Calculated properties

crystal; symmetry; system; functional; remark; result
AlEt3 adsorbed on bare Cu(111); -; intact molecule, surface coverage 1.14 nm^-2; rev-vdW-DF2; -; shortest Al-Cu bond length between adsorbate and surface 2.56 Å
4H-SiC; P63mc; nearest-neighbor B_C–N_C pair, most stable geometry for each charge state; r2SCAN; not checked against measurements; "lowest principal elastic dipole moment at charge 0 (positive sign: defect expands the lattice) 2.7 eV; intermediate eigenvalue of the elastic dipole tensor in charge state 0 (positive for lattice expansion) 3.2 eV; highest principal component of the elastic dipole tensor, P_max (charge state 0, positive for expansion of the host) 3.7 eV"
amorphous indium gallium zinc oxide with an atomic ratio of In:Ga:Zn = 3:1:1; -; "O atom (neighbours In at 2.09 Å (which has 5 O), In at 2.19 Å (6 O), In at 2.27 Å (5 O), In at 2.27 Å (5 O); 2.54 Å from the defect) at an O vacancy (charge +1; the missing O was bonded to 3 In and 1 Zn; nearest metals In at 2.1 Å, In at 2.3 Å, Zn at 2.6 Å, In at 2.7 Å and Zn at 2.9 Å)"; r2SCAN; "not checked against measurements; a learned potential made the glass; it may ionize in a larger cell; this form is never the stable one in HSE06"; "one-third of the trace of the ¹⁷O hyperfine tensor -54.2 MHz; ¹⁷O HFC tensor principal value of least magnitude -49.8 MHz; principal ¹⁷O hyperfine coupling constant of intermediate magnitude -50.5 MHz; largest-magnitude principal value of the ¹⁷O hyperfine tensor -62.2 MHz"
splitting of SiCl(CH3)2* into co-products SiClCH3* and CH3* on the (111) face of iridium; -; -; harmonic transition-state theory on rev-vdW-DF2; this method missed its lab check on barriers; "log10 of the rate constant of the forward reaction in s⁻¹ at 200 °C 7.1; log10 of the rate constant of the forward reaction in s⁻¹ at 300 °C 8.0; log10 of the rate constant of the forward reaction in s⁻¹ at 400 °C 8.6; log10 of the site-normalized backward rate constant in s⁻¹ at unit coverages, 300 °C 4.5"
*AlFI2 → *AlI2 + *F on the Al/Rh-terminated RhAl(110) facet; -; -; r2SCAN+rVV10//rev-vdW-DF2; "the same calculation in rev-vdW-DF2 missed its lab check; a bond is so stretched that an adsorbate may be little more than its pieces; only an estimate, as no saddle converged"; intrinsic activation energy of the surface step, from the adsorbed reactant 1.49 eV
amorphous In-Ga-Zn oxide (In:Ga:Zn = 4:2:3); -; "O atom (bonded to 1 In and 2 Ga; 2.91 Å from the defect) at an O vacancy (charge +2; the missing O was bonded to 2 In and 2 Zn; nearest metals Zn at 2.3 Å, In at 2.5 Å, Zn at 2.6 Å, In at 3.1 Å and In at 3.3 Å)"; r2SCAN; "such values missed their lab check; a learned potential made the glass"; "¹⁷O NMR quadrupolar coupling parameter C_Q 6.62 MHz; asymmetry parameter η of the electric field gradient tensor 0.39"
monoclinic HfO2(010) between TiN(001) electrodes; -; "Ti atom (bonded to 1 H at 1.92 Å and 5 N at 2.01 to 2.14 Å; bonded to the added H; in the electrode's outer plane) at H on O's site (1.8 Å into the monoclinic HfO2(010) from the electrode's outer plane) in a stack"; LAK ΔSCF on r2SCAN geometries; "atoms' shifts narrowly missed their lab check; one small model of the interface; the stack has a lower, rebuilt form"; Ti 2p BE shift vs. the same atom without the defect -0.32 eV
OH/H-terminated Si(100)-(2×1) (one of each per dimer, all OH on the same side of the dimer row); -; reaction O-H* + HfCl4 → O-HfCl3* + HCl, A = 1.18 nm² per cell; optB88-vdW//r2SCAN+rVV10; not checked against measurements; "E(adsorbed products) − E(separated reactants) -0.74 eV; energy of the separated products relative to the separated reactants -0.55 eV; ΔE_des (gaseous product) 0.18 eV"